DFT results

| Compound | Symmetry | Case | Functional | Remark | Result |
|---|---|---|---|---|---|
| AlAs3Ga3P | #25 | neutral antisite gallium on the phosphorus sublattice (Ga_P), 32-atom supercell, referenced to the pure elements | DFT-PBEsol | - | formation energy 2.72 eV |
| Sc10In3Sb3 | P-62m | neutral Sb vacancy, 32-atom cell | DFT-r2SCAN | - | density of states within about 0.4 eV of the Fermi level 0.808 states/eV per atom |
| MgPbTeSe | P-1 | - | DFT-HSE06 | - | hole mass (harmonic mean over directions) 0.573 m_e |
| NbPd12Sb2Zr | #139 | - | DFT-PBEsol | - | formation energy -0.51 eV/atom |
| HfNbPtS6 | #156 | neutral antisite sulfur on the hafnium sublattice (S_Hf), 36-site supercell | HSE06+D3(BJ) | - | density of states within about 0.4 eV of the Fermi level 0.184 states/eV per atom |
| Cu2ZnSnSe4 (CZTSe) | #121 | sodium substitutional on tin (Na_Sn), substituted fraction x = 1/4 | DFT-r2SCAN | - | lattice constant a 5.675 Å; lattice constant c 11.51 Å; mean distance from the doped site to its 4 nearest neighbours 2.707 Å; change in volume per atom 0.199 % |
| LaRhPdGa2 | I-4m2 | Zn substituting for Ga, 1 in 10 | DFT-HSE06 | - | density of states within about 0.4 eV of the Fermi level 0.463 states/eV per atom |
| AtCl3 | Cmc21 | - | r²SCAN+D3(BJ) | - | lattice constant a 6.628 Å; lattice constant b 9.901 Å; lattice constant c 7.647 Å |
| ordered Ag7Sn0.5Ge0.5 | #38 | neutral silver monovacancy (V_Ag) (site 3 of 7), 32-atom supercell, referenced to the pure elements | DFT (LDA) | doubtful: it includes the strain energy of another functional's geometry | formation energy 1.08 eV |
| I2Mg2Se | #164 | - | rVV10 | - | elastic constant C44 7.96 GPa; Poisson's ratio (Hill average) 0.272 |
| MgZn3Se4 | P-43m | - | DD-RSH-CAM | - | theoretical widest gap near the Fermi level 3.239 eV; theoretical gap between filled and empty levels 3.239 eV |
| MnPt6Zn5 | #65 | - | DFT-PBEsol | not the ground state | volume 14.0 Å³/atom |
| ClIRb | #63 | - | MACE-MPA-0 (machine-learned potential) | - | formation energy -1.35 eV/atom |
| AuBr3Fr4 | #65 | zinc substitutional on gold (Zn_Au), substituted fraction x = 1/4 | DFT-HSE06 | - | theoretical widest gap near the Fermi level 2.916 eV; theoretical gap between filled and empty levels 0.449 eV; net spin moment of the cell 1 μB; largest spin moment on one atom 0.351 μB |
| MoS4V | - | neutral antisite vanadium on the molybdenum sublattice in a sheet, 36-site supercell | DFT-HSE06 | - | work function 6.21 eV |
| Mg5NiO6 | #12 | - | optPBE-vdW | - | theoretical widest gap near the Fermi level 1.514 eV; theoretical gap between filled and empty levels 1.514 eV |